DFT results

In₁₁MgBa (C2/m); r²SCAN; L*: 93; CIELAB red-green coordinate a*: 0.00; CIE 1976 b* coordinate: -1; metric chroma C*_ab: 1
IrRu₂V₅ (I4/mmm); r²SCAN; L*: 83; CIELAB red-green coordinate a*: -1; CIE 1976 b* coordinate: 0.00; metric chroma C*_ab: 1